We ran MACE-MPA-0 (machine-learned potential) on InCuO [Aem2] and found that its atomic volume is 17.4 Å3/atom.
When 4H-SiC is calculated with GW (G0W0@PBE), the calculated Eg^dir is 4.314 eV. Measurements on SiC (3C, F-43m) find a smallest direct gap of 6.0 eV (298 K).
We ran LDA on SnZnS2 [R3m] (-2.4% biaxial strain in the (0001) plane) and found that its atomic volume is 22.1 Å3/atom.
We ran PET-OMat-S (machine-learned potential) on La₃AlB [Pm3̄m] and found that its arithmetic mean of the Voigt and Reuss shear moduli is 16.43 GPa, its E_Hill is 43.93 GPa, its elastic stiffness c11 is 65.68 GPa, its elastic stiffness c12 is 34.52 GPa, its elastic stiffness c44 is 17.02 GPa and its isotropic Poisson ratio (VRH) is 0.337.